Calculated properties

ilmenite-type MgSnO3
functional: rigid-ion Morse (force field)
single-crystal elastic constant C44: 53.92 GPa
νH: 0.301
isotropic aggregate VP: 6.607 km s⁻¹
transverse sound velocity vt of the polycrystalline aggregate: 3.526 km s⁻¹
θD^el: 520.2 K

Pt-Pd-Ni compound PtPdNi2 (space group #99)
functional: EAM (force field)
single-crystal elastic constant C44: 88.96 GPa
νH: 0.362
isotropic aggregate VP: 4.427 km s⁻¹
transverse sound velocity vt of the polycrystalline aggregate: 2.057 km s⁻¹
θD^el: 295.0 K

TaSi4C5 (space group #160)
functional: PET-OMAD-S (machine-learned potential)
single-crystal elastic constant C44: 48.84 GPa

rock-salt ZrS (space group Fm-3m)
functional: GGA-PBE
single-crystal elastic constant C44: 27.51 GPa

indium gallium antimonide (InGa2Sb3) (space group #156)
functional: r²SCAN
single-crystal elastic constant C44: 25.78 GPa
νH: 0.259
Vickers hardness HV from an empirical formula: 4.250 GPa
isotropic aggregate VP: 3.939 km s⁻¹
transverse sound velocity vt of the polycrystalline aggregate: 2.247 km s⁻¹
θD^el: 237.3 K

HfZrGe2O8 (space group #119)
functional: MACE-MPA-0 (machine-learned potential)
single-crystal elastic constant C44: 76.92 GPa
νH: 0.325
isotropic aggregate VP: 6.889 km s⁻¹
transverse sound velocity vt of the polycrystalline aggregate: 3.506 km s⁻¹
θD^el: 510.4 K

scandium yttrium aluminum nitride (ScYAlN3) (space group #156), lattice parameters set to ScInAlN3 values
functional: PET-MAD-S 1.6 (machine-learned potential)
single-crystal elastic constant C44: 165.1 GPa

platinum sulfide (PtS2) (space group #164)
functional: PBE+D3(BJ)
single-crystal elastic constant C44: 48.85 GPa

AlNiCu (space group I4mm)
functional: MACE-MPA-0 (machine-learned potential)
single-crystal elastic constant C44: 101.8 GPa
νH: 0.381

strontium europium oxide (SrEu3O4) (space group #221), lattice parameters set to BaEu3O4 values
functional: GGA-PBE
single-crystal elastic constant C44: 54.74 GPa
largest atomic spin magnetic moment: 6.646 μB
νH: 0.195
isotropic aggregate VP: 4.372 km s⁻¹
transverse sound velocity vt of the polycrystalline aggregate: 2.691 km s⁻¹
θD^el: 339.2 K

Pb3HfTi2O9 (space group P4mm)
functional: SevenNet-l3i5 (machine-learned potential)
single-crystal elastic constant C44: 21.00 GPa

Pb2CuS3 (space group P-6)
functional: PET-OMat-S (machine-learned potential)
single-crystal elastic constant C44: 0.66 GPa

copper cadmium zinc oxide (CuCd3Zn2O6) (space group #156)
functional: MACE-MPA-0 (machine-learned potential)
single-crystal elastic constant C44: 13.69 GPa

indium gallium aluminum arsenide (InGaAlAs3) (space group #156)
functional: optB88-vdW
single-crystal elastic constant C44: 29.08 GPa
νH: 0.258
Vickers hardness HV from an empirical formula: 4.925 GPa
isotropic aggregate VP: 4.624 km s⁻¹
transverse sound velocity vt of the polycrystalline aggregate: 2.640 km s⁻¹
θD^el: 295.6 K

GeSi7 (space group I-42m)
functional: PET-MAD-S 1.6 (machine-learned potential)
single-crystal elastic constant C44: 66.83 GPa
νH: 0.237
Vickers hardness HV from an empirical formula: 8.164 GPa
isotropic aggregate VP: 7.581 km s⁻¹
transverse sound velocity vt of the polycrystalline aggregate: 4.450 km s⁻¹
θD^el: 536.9 K

2H-ZnSe
functional: CHGNet 0.3.0 (machine-learned potential)
single-crystal elastic constant C44: 15.84 GPa
νH: 0.333
isotropic aggregate VP: 3.706 km s⁻¹
transverse sound velocity vt of the polycrystalline aggregate: 1.856 km s⁻¹
θD^el: 215.8 K
expt.: ZnSe (F-43m): longitudinal speed of sound = 4.37 km/s, transverse speed of sound = 2.46 km/s, Debye temperature = 270 K (calorimetric, T to 0 limit, from fit to heat capacity data); ZnSe (zinc blende, F-43m): Poisson's ratio = 0.28

ScGaN2 (space group P4/mmm)
functional: GGA-PBEsol
single-crystal elastic constant C44: 153.4 GPa

Nb3Ta3Al2 (space group R32)
functional: PET-OMAD-S (machine-learned potential)
single-crystal elastic constant C44: 70.99 GPa
νH: 0.336
isotropic aggregate VP: 4.639 km s⁻¹
transverse sound velocity vt of the polycrystalline aggregate: 2.304 km s⁻¹
θD^el: 299.1 K

yttrium aluminum nitride (YAlN2) (space group #123)
functional: SevenNet-0 (machine-learned potential)
single-crystal elastic constant C44: 104.3 GPa

CsGeBrI2 (space group #123), lattice parameters set to CsGeClI2 values
functional: rev-vdW-DF2
single-crystal elastic constant C44: 11.62 GPa
νH: 0.268
isotropic aggregate VP: 3.113 km s⁻¹
transverse sound velocity vt of the polycrystalline aggregate: 1.753 km s⁻¹
θD^el: 171.8 K

Li2CdSiTe4 (space group I-4)
functional: MACE-MPA-0 (machine-learned potential)
single-crystal elastic constant C44: 14.70 GPa

Y2Sc2AlN5 (space group R3m)
functional: SevenNet-l3i5 (machine-learned potential)
single-crystal elastic constant C44: 107.0 GPa

Ba-Ru-Bi compound BaRuBi2 (space group #139)
functional: SevenNet-l3i5 (machine-learned potential)
single-crystal elastic constant C44: 12.44 GPa
νH: 0.346
isotropic aggregate VP: 2.786 km s⁻¹
transverse sound velocity vt of the polycrystalline aggregate: 1.351 km s⁻¹
θD^el: 141.7 K

mercury zinc selenide (HgZnSe2) (space group #186)
functional: SevenNet-l3i5+D3(BJ) (machine-learned potential)
single-crystal elastic constant C44: 12.77 GPa
νH: 0.373
isotropic aggregate VP: 3.259 km s⁻¹
transverse sound velocity vt of the polycrystalline aggregate: 1.464 km s⁻¹
θD^el: 165.9 K